- amorphous indium-gallium oxide (3:1 In:Ga), O atom (bonded to 4 In; 3.37 Å from the defect) at interstitial H (charge -1; as a hydroxyl; nearest metals Ga at 2.4 Å, In at 2.6 Å, In at 2.7 Å, In at 2.8 Å and In at 2.9 Å): LAK on r2SCAN geometries (remark: such values missed their lab check; a learned potential made the glass; metals trap two of the electrons, and in HSE06 such forms are almost never as stable as charge +1; includes a lasting rearrangement of the glass) ¹⁷O NMR quadrupolar coupling parameter C_Q -2.14 MHz
- amorphous In-Ga-Zn-O (In:Ga:Zn = 3:2:1), O atom (bonded to 1 In, 1 Ga and 1 Zn; 3.20 Å from the defect) at an O vacancy (charge +2; the missing O was bonded to 1 Ga and 3 Zn; nearest metals Zn at 2.4 Å, Zn at 2.5 Å, Zn at 2.6 Å, Ga at 2.7 Å and In at 3.1 Å): HSE06 on r2SCAN geometries (remark: such values missed their lab check; a learned potential made the glass) ¹⁷O NMR quadrupolar coupling parameter C_Q 4.13 MHz
- amorphous indium-gallium oxide (2:1 In:Ga), O atom (bonded to 1 In and 2 Ga; 2.39 Å from the defect) at an O vacancy holding one H (charge -1; as H on metal; the missing O was bonded to 2 In and 2 Ga; nearest metals In at 1.6 Å, In at 2.0 Å, Ga at 2.2 Å, Ga at 3.0 Å and Ga at 3.3 Å): r2SCAN (remark: such values missed their lab check; a learned potential made the glass; it may ionize in a larger cell; metals trap two of the electrons, and in HSE06 such forms are almost never as stable as charge +1; includes a lasting rearrangement of the glass) ¹⁷O NMR quadrupolar coupling parameter C_Q 5.61 MHz, quadrupolar asymmetry 0.29
- amorphous In-Ga-Zn-O (In:Ga:Zn = 4:1:1), O atom (bonded to 4 In at 2.10 to 2.25 Å), non-defective cell, melt-quench realization 7: LAK on r2SCAN geometries (remark: such values missed their lab check; a learned potential made the glass) ¹⁷O NMR quadrupolar coupling parameter C_Q -2.09 MHz